Simulation summary

* 5-coordinated surface site of GaF3 (01-12), ligand transfer F* + BCl3 → Cl* + BFCl2, which hands Cl to a top Ga atom (originally bonded to 5 F; already with 2 Cl in place of as many F), 2.01 nm² slab cell: RPBE//r2SCAN+rVV10 (remark: r2SCAN+rVV10 missed its lab check on barriers; a higher saddle may lie on the way; other bonds change too; the saddle covers only part of the step) reverse activation barrier relative to the adsorbed products 0.96 eV
* a-Ga-Zn-O (cation ratio Ga:Zn = 5:1), Ga atom (bonded to 5 O; 3.49 Å from the defect) at an O vacancy with one H 2.1 Å away (charge -1; as H on metal; the missing O was bonded to 3 Ga; the metals nearest to the vacant site are Ga at 1.5 Å, Ga at 1.7 Å, Ga at 2.5 Å, Ga at 3.5 Å and Zn at 3.5 Å): DFT (r2SCAN) (remark: such values missed their lab check; a learned potential made the glass; metals trap two of the electrons; the sign means little, as η is near 1) ⁷¹Ga quadrupole coupling constant (C_Q) -11.2 MHz, quadrupolar asymmetry parameter η_Q 0.94
* clean Cu2O(111), band of the Hf-Cl stretch of Cl bonded to Hf (mixed with the Cu-O stretch of O bonded to three Cu and Hf; one mode per cell) at the reacting site after the step HfCl4 → HfCl3* + Cl*, 1.2 nm² per periodic cell: r2SCAN+rVV10 (remark: another termination may be more stable; the product may have lower forms) average interatomic distance in the bonds that stretch 2.350 Å, k_∥ (Cartesian, interatomic, along the bond) 12.9 eV/Å²
* ordered Hf0.5Zr0.5O2 [#7], Si_Hf-Ta_Hf associate, polar orthorhombic phase, Hf and Zr in alternate (001) planes, charge +1, atom: Si with 4 O at 1.65 to 1.70 Å, part of the defect: DFT (r2SCAN) Si Bader charge q (ground state) 3.16 e
* HI* decomposition into H* + I* on aluminum/cobalt-terminated CoAl(110) with 3.3 I per nm² already adsorbed, slab cell with a surface area of 0.91 nm²: rev-vdW-DF2 (remark: this method missed its lab check on clean surfaces' barriers; the saddle is mainly another motion than the bond's breaking; the clean surface's value is doubtful) transition-state destabilisation relative to the clean surface, both energies referenced to the gas (positive = less stable) -0.15 eV
* V_Si near the interface of Si0.5Ge0.5 grown pseudomorphically on Si(001), 4.8 Å from interface 1 into the Si, bonded to 4 Si atoms: TASK (remark: one site in one model; a nearby site is lower; a lower state of another sort isn't counted; the same calculation in HSE06 missed its lab check) effective electron correlation energy, U_eff, of the defect in charge state +1 0.08 eV
* Si(111), with one Cl on each top Si atom, one impact of a neutral 50 eV Ar atom, incident along the normal, aimed at a point 0.1 Å from the highest Si atom, on a line that passes 0.10 Å from Cl 2.1 Å above the top and 0.10 Å from Si at the top, slab at 0 K, at the moment of the greatest force on the projectile: DFT (r2SCAN) (remark: not checked against measurements; one trajectory, not a mean) potential energy referenced to the undisturbed surface and a distant projectile 26.82 eV
* rutile SnO2 [P42/mnm], Os on Sn's site, in its lowest form at each charge: DD-r2SCAN (remark: not checked against measurements) transition level ε(+/2+) measured from the VBM 1.07 eV, dε(+2/+1)/dP, referenced to the VBM 5 meV/GPa, pressure coefficient of the energy separation from the (+2/+1) level up to the CBM 49 meV/GPa
* the gas-phase dissociative ionization e⁻ + InMe2(SiCl3) → InMe(SiCl3)⁺ + CH3 + 2 e⁻: CCSD(T)//ωB97X-D3(BJ) (remark: not checked against measurements) thermochemical onset at 0 K 9.02 eV
* a single Ru adatom on bare InP(110), including any reaction with the surface: rev-vdW-DF2 (remark: the same calculation in r2SCAN+rVV10 missed its lab check; it reacts with the surface, and a lower structure may well be missing) E_b = E_slab + E_atom − E_slab+atom 5.79 eV
* alpha-aluminium oxide [#167], vanadium replacing Al, spin-1 center in the 0 charge state, symmetry close to C3: hybrid DFT (HSE06) total spin population on the Al atoms 0.02 electrons, total spin population on the O atoms 0.14 electrons, total spin population on the V atoms 1.83 electrons
* SiI4* → SiI3* + I* on Co/Si-terminated CoSi2(110): RPBE//rev-vdW-DF2 transition-state energy referenced to the vapour-phase reactant 0.22 eV